compound & space group & system & experiment & theory & remark & result \\
\hline
In & Im-3m & Na substituting for In, 1 in 32 & - & PBEsol & doubtful & substitution energy -0.55 eV \\
ZnO & R3m & (11-20) surface, 8.1 Å film & bulk ZnO (P63mc): band gap 3.44 eV & r2SCAN+D3(BJ)-ATM & - & theoretical smallest direct gap 1.711 eV \\
Ru$_3$PtPd$_2$Si$_3$ & Pm & substitutional zinc impurity at the platinum site, 1 in every 4 substituted & - & r²SCAN & - & substitution energy 1.05 eV \\
Sb$_5$Se$_5$S$_2$ & C2/m & - & - & HSE06 & - & theoretical band gap 0.00 eV \\
YGa3Al2 & P-3m1 & - & - & r²SCAN & - & density of states within about 0.4 eV of the Fermi level 0.219 states/eV per atom \\
Y2PTe & R-3m & (11-20) surface, 6.1 Å film & - & PBEsol & doubtful & density of states within about 0.2 eV of the Fermi level 0.438 states/eV per atom \\
TaNbSi$_2$P$_2$ & P4mm & substitutional carbon impurity at the phosphorus site (next to 4 Nb, 4 P and 1 Ta), 1 in every 16 substituted & - & PBEsol & - & density of states within about 0.4 eV of the Fermi level 0.235 states/eV per atom \\
Cd$_4$HgSeTe$_4$ & Cm & substitutional gallium impurity at the cadmium site (site 4 of 4), 1 in every 12 substituted & - & MS-PBEl & doubtful: it includes the strain energy of another functional's geometry & substitution energy 0.82 eV \\